DFT results

- Mg17AgZn11 in Cm, no. 8: r2SCAN Zn–Zn nearest-neighbor distance 2.57 Å, nearest-neighbour bond length d(Ag–Zn) 2.65 Å, nearest-neighbour bond length d(Mg–Ag) 2.80 Å, nearest-neighbour bond length d(Mg–Zn) 2.80 Å, Mg–Mg nearest-neighbor distance 2.95 Å
- Sr2Ag2SeSF2 in P4mm, no. 99: r2SCAN K/μ 2.05, speed of longitudinal sound waves 4.21 km/s, transverse wave speed c_T 2.29 km/s, average elastic wave velocity v_m 2.56 km/s, Debye temperature (Θ_D) 283 K, minimum lattice thermal conductivity 0.68 W/mK
- axinite-(Fe) (Ca2FeAl2HSi4BO16): r²SCAN+U formation energy relative to the convex hull 0.0 meV/atom, calculated density 3.32 g cm⁻³ [measured: density 3.3 g/cm³ (axinite)]
- RbTlHfBr6 in P-31c, no. 163: r²SCAN+rVV10 average Bader charge of Rb 0.86 e, average Bader charge of Tl 0.72 e, average Bader charge of Hf 2.33 e, average Bader charge of Br -0.65 e
- Na4US5 in I4/m, no. 87: r2SCAN ⟨V_Bader⟩(Na) 9.1 Å^3, ⟨V_Bader⟩(U) 17.8 Å^3, ⟨V_Bader⟩(S) 33.5 Å^3
- BaLuF5 in C2/c, no. 15: r²SCAN shifted to the HSE06 gap energy at which direct absorption first reaches 1 per micrometre 9.77 eV, computed absorption edge offset above E_g 0.28 eV, energy at which direct absorption first reaches 10 per micrometre 10.11 eV, α_dir(589 nm) 0.00 per μm, ideal PCE at 0.5 μm absorber thickness (direct transitions only) 0.0 %
- MgCo2Mn4O12 in C2, no. 5: r²SCAN+U+rVV10 average Bader charge of Mg 1.78 e, average Bader charge of Co 1.48 e, average Bader charge of Mn 1.98 e, average Bader charge of O -1.06 e
- TiW in P4/nmm, no. 129: r2SCAN average Bader charge of Ti 0.90 e, average Bader charge of W -0.90 e